{"formula": "Si3Te4", "sg": "C2/m", "xc": "SevenNet-l3i5 (machine-learned potential)", "volume per atom [Å3/atom]": 27.1}
{"formula": "Ca4SnO5", "sg": "I4", "xc": "SevenNet-0 (machine-learned potential)", "volume per atom [Å3/atom]": 14.7}
{"formula": "ScFeSi", "sg": "P4/nmm", "xc": "PET-OMat-S (machine-learned potential)", "volume per atom [Å3/atom]": 15.7}
{"formula": "V6CrMo4In", "sg": "Imm2", "xc": "r²SCAN", "volume per atom [Å3/atom]": 14.4}
{"formula": "HfW3Pd4Si4", "sg": "Pm", "xc": "r²SCAN", "volume per atom [Å3/atom]": 14.8}
{"formula": "CaCuP2", "sg": "Cmcm", "xc": "r²SCAN", "volume per atom [Å3/atom]": 17.3}
{"formula": "HgIn4As4Se", "sg": "R3m", "xc": "r²SCAN", "volume per atom [Å3/atom]": 28.7}
{"formula": "PtAu3", "sg": "Pmmm", "xc": "GGA-PBEsol", "volume per atom [Å3/atom]": 16.5}